Simulation summary

Crystal & Symmetry & Theory & Remark & Result \\
\hline
Sc$_2$BiSbO$_6$ & R3, #146 & SevenNet-0 (machine-learned potential) & - & bulk modulus 50 GPa \\
CrMg$_6$ & Fm$\bar{3}$m, #225 & HSE06 hybrid DFT & not the ground state & volume 23.8 Å³ per atom \\